DFT results

RhCuAl4 (space group P4/mmm) by DFT (r2SCAN) → unit cell dimension a 4.254 angstrom, c lattice constant 5.447 angstrom, density ρ 4.623 g/cm3, average nearest-neighbor distance 2.525 angstrom, min. Rh–1NN distance 2.525 angstrom, first-shell Rh bond distance (max.) 2.723 angstrom
Pt2Ni2GeSi3 (space group Pm, no. 6) by DFT (PBEsol) → unit cell dimension a 5.394 angstrom, b-axis length 3.463 angstrom, c lattice constant 5.831 angstrom, density ρ 10.13 g/cm3, average nearest-neighbor distance 2.344 angstrom, conventional unit cell angle β 90.22 °
HfSnS4 (space group Cmmm, no. 65), +1% (001) biaxial strain by DFT (PBE) → unit cell dimension a 8.644 angstrom, b-axis length 8.799 angstrom, c lattice constant 3.736 angstrom, density ρ 4.972 g/cm3, average nearest-neighbor distance 2.522 angstrom, min. Hf–1NN distance 2.512 angstrom
CoNiGeSi (space group P2_1, no. 4) by DFT (PBEsol) → unit cell dimension a 4.513 angstrom, b-axis length 4.498 angstrom, c lattice constant 4.525 angstrom, density ρ 7.894 g/cm3, average nearest-neighbor distance 2.347 angstrom, conventional unit cell angle β 90.44 °
In4Ga2As3Sb3 (space group Amm2), at 3 GPa by DFT (PBEsol) → unit cell dimension a 16.03 angstrom, b-axis length 5.535 angstrom, c lattice constant 6.129 angstrom, density ρ 7.262 g/cm3, average nearest-neighbor distance 2.724 angstrom, min. Sb–1NN distance 2.689 angstrom
TiNbSi4 (space group F222, no. 22), +1.5% (100) biaxial strain by DFT (PBEsol) → unit cell dimension a 4.753 angstrom, b-axis length 8.368 angstrom, c lattice constant 8.713 angstrom, density ρ 4.851 g/cm3, average nearest-neighbor distance 2.561 angstrom, min. Nb–1NN distance 2.606 angstrom
SnGeO4, sheet, +1.6% uniaxial strain along a shortest lattice vector by DFT (PBEsol) → unit cell dimension a 3.080 angstrom, b-axis length 5.237 angstrom, average nearest-neighbor distance 1.965 angstrom, thickness d from the bottommost to the topmost atom 1.976 angstrom, min. Sn–1NN distance 2.076 angstrom, first-shell Sn bond distance (max.) 2.078 angstrom
scandium niobate (space group P-4m2, no. 115), at p = 6 GPa by DFT (PBEsol) → unit cell dimension a 3.455 angstrom, c lattice constant 5.074 angstrom, density ρ 5.534 g/cm3, average nearest-neighbor distance 1.998 angstrom, min. Nb–1NN distance 1.965 angstrom, first-shell Nb bond distance (max.) 1.965 angstrom